Sc3SbS3 in I4_132; DFT-r2SCAN; shear modulus: 40 GPa; Young's modulus: 99 GPa
Si2As2H7 in P2_1/c, V(Si)[0], Si-rich regime; DFT-r2SCAN; formation energy: 0.21 eV
Ti5N7 in P4/mmm; DFT-r2SCAN; mean surface energy of the equilibrium shape: 0.85 J/m²; share of the equilibrium shape on its main form of face: 53 %; flatness of the equilibrium shape: 2.5; elongation of the equilibrium shape: 1; sphericity of the equilibrium shape: 0.75; formation energy of a 5 nm particle: -1.468 eV per atom
CuHgBe2InTe5 in P21; DFT-HSE06; calculated least direct gap: 1.68 eV; calculated band gap with spin-orbit coupling: 1.36 eV; density: 6.21 g/cm³; energy above competing phases: 34 meV/atom
As9S7 in P1, neutral As vacancy, As-rich; r2SCAN+rVV10; formation energy: 0.72 eV
Na8Au2Te5Br2Cl28 in P-1; r2SCAN+rVV10; shear modulus: 6 GPa; Young's modulus: 17 GPa
ScHf3N4 in Pm-3m, neutral N vacancy; DFT-r2SCAN; change of the net moment by a vacancy: 0.00 μB
In15BSbAs15 in R3m; HSEsol; magnetic moment: 0.00 μB per atom
Si5B11C5P11 in Pmm2; DFT-HSE06; bulk modulus in HSE06: 190 GPa; shear modulus in HSE06: 183 GPa; Young's modulus in HSE06: 415 GPa
MoSiO5(110) surface in P2_12_12_1; r2SCAN+U+rVV10; surface energy: 0.87 J/m²
Sr2InMoO5N in Cmc21, (221) surface; DFT-r2SCAN (remark: perhaps lowered by a distortion); surface energy: 0.60 J/m²
MnP-type PtGe(011) surface in Pnma; DFT-r2SCAN (remark: on (011), next to Pt); barrier to splitting gaseous H2 in r2SCAN: 0.64 eV; transition-state energy for splitting H2 in r2SCAN: 0.64 eV; energy of H2's fragments side by side in r2SCAN: 0.49 eV